Calculated properties

With PBE+D3(BJ), we obtain for Al2SeS (P-6m2) (+2.25% (0001) biaxial strain) a cell volume per atom of 23.6 Å3/atom.

Calculations on Pb2ZrSnO6 (I4mm) with LDA yield a mh* (harmonic average over directions) of 0.642 m_e.

With GGA-PBE, we obtain for GaScO3 (R-3c) a heat of formation of -2.56 eV/atom.

With r²SCAN, we obtain for the barium lanthanum tantalum oxide Ba2LaTaO6 (R-3) (+4.5% (0001) biaxial strain) (remark: doubtful) a mh* (harmonic average over directions) of 2.672 m_e.

With r²SCAN, we obtain for a 2D form of silver niobium chloride AgNbCl6 (constrained to the NaNbCl6 lattice) an electron effective mass of 1.86 m_e.

With GFN1-xTB (tight binding), we obtain for In5P4As (Imm2) (-1.5% uniaxial deformation along [010]) a strain-induced change in total energy of 1.296 meV per atom and a uniaxial normal stress (compression negative) of -1.007 GPa.

Calculations on intermetallic PtCuAl (F-43m) with GGA-PBE yield a heat of formation of -0.28 eV/atom.

With rev-vdW-DF2, we obtain for a 2D form of WAsBr (under an in-plane biaxial strain of -0.5%) a strain-induced change in total energy of 0.484 meV per atom and a mean in-plane stress (σxx + σyy)/2 (negative in compression) of -0.593 N/m.

With HSE, we obtain for rock-salt LiBr (Fm-3m) (at 1 GPa) a calculated minimum vertical band gap of 6.381 eV. In the lab, LiBr (Fm-3m) at ambient pressure shows a band gap of 7.9 eV.

Calculations on intermetallic MnFe3Pt4 (I4/mmm) with revTPSS (remark: not the ground state) yield a density of states within about 0.2 eV of the Fermi energy of 0.864 states/eV per atom, a spin polarization near EF of -43.16 % and a largest on-site spin moment of 3.526 Bohr magnetons.

Calculations on LiFeSbO4 (Imma) with PBE+U yield a cell volume per atom of 12.2 Å3/atom.

Calculations on Ba2SrZr3O9 (P-3m1) with GGA-PBE yield an electron effective mass of 0.50 m_e.